Within HSE06, NiMg₇O₈ (P4/mmm, #123) is found to have a calculated band gap of 5.33 eV.
Nb₄InO₅F (P4/mmm, #123) was studied in r²SCAN, where its field gradient Vzz (In) equals -1.20 ×10²¹ V/m², its field gradient's asymmetry (In) equals 0.00, its quadrupole coupling size (In) equals 22.5 MHz, its highest NQR line (In) equals 3.75 MHz, its field gradient Vzz (F) equals 8.28 ×10²¹ V/m² and its field gradient's asymmetry (F) equals 0.00.